Formula; Space group; Theory; Result; experiment
LiAuSn; F-43m; DFT-r2SCAN; "crystallographic density D_x 8.46 g/cm3; ΔE vs. competing phases 13 meV atom⁻¹; cohesive energy (E_coh) 3.17 eV per atom; total density of states (TDOS) at E_F 0.40 per eV per atom"; -
Li2ZnHfO4; I-4; DFT-HSE06; average volume per atom 12.0 A^3/atom; -
LiCo2CrO4; P-1; r2SCAN+U; average volume per atom 9.2 A^3/atom; -
Rh6Te; P4/mmm; DFT-PBE; "crystallographic density D_x 10.95 g/cm3; ΔE vs. competing phases 125 meV atom⁻¹; cohesive energy (E_coh) 5.22 eV per atom; total density of states (TDOS) at E_F 1.27 per eV per atom"; -
Cd3AlSbTe3; R3m; r2SCAN+D3; computed lowest direct bandgap 1.26 eV; -
Pt6CuBe; Fm-3m; DFT-r2SCAN; E_f -0.20 eV per atom; -
Bi2Se2S; Pnma; r2SCAN+rVV10; E_f -0.43 eV per atom; -
RbCuHfTe3; Cmcm; DFT-r2SCAN; "crystallographic density D_x 6.36 g/cm3; cohesive energy (E_coh) 3.88 eV per atom; total density of states (TDOS) at E_F 0.02 per eV per atom"; -
cesium octafluororhenate(VII); P4/nmm; DFT-r2SCAN; "crystallographic density D_x 4.94 g/cm3; cohesive energy (E_coh) 4.02 eV per atom"; -
Fe3Ni; P42/mmc; DFT-r2SCAN; "maximum local magnetic moment 3.02 Bohr magnetons; saturation magnetisation μ_0M_s 2.34 T; magnitude of the spin polarisation P at the Fermi energy 60 %; E(lowest non-FM order) − E(FM) 199 meV per magnetic atom"; -
Eu2TeCl2; P-3m1; DFT-PBE; "crystallographic density D_x 5.33 g/cm3; ΔE vs. competing phases 18 meV atom⁻¹; cohesive energy (E_coh) 3.94 eV per atom"; -
MnSbSe2Br; Pnma; r2SCAN+rVV10; "maximum local magnetic moment 4.37 Bohr magnetons; saturation magnetisation μ_0M_s 0.00 T; E(lowest non-FM order) − E(FM) -28 meV per magnetic atom"; -
Ca3Ti2N6; C2/m; DFT-r2SCAN; magnetization M 0.00 μB/atom; -
cobalt(III) fluoride; Cmmm; DFT-HSE06; "maximum local magnetic moment 3.23 Bohr magnetons; saturation magnetisation μ_0M_s 0.00 T; E(lowest non-FM order) − E(FM) -137 meV per magnetic atom"; CoF3 (rhombohedral VF3 type, R-3c): ordered moment 4.4 μB (for Co, neutron diffraction)
K2GeTeS2; C2/m; DD-r2SCANH with spin-orbit coupling; offset of the lowest direct gap above the band gap computed with DD-r²SCANH 0.17 eV; -
NiCrF6; R-3; r2SCAN+U; "ferromagnetic stabilization energy at fixed geometry -14.4 meV per magnetic atom; change in ferromagnetic stabilization energy per 1% increase in volume 1.28 meV per magnetic atom; relative volume excess of the ferromagnetic state over the antiparallel spin state 1.30 %; local moment size ratio m_FM/m_AFM 1.01; magnitude of the change in the energy difference between parallel and antiparallel spin configurations on 1% volume expansion 1.28 meV per magnetic atom; magnitude of the volume change needed to make the two magnetic orders degenerate 10.8 %"; -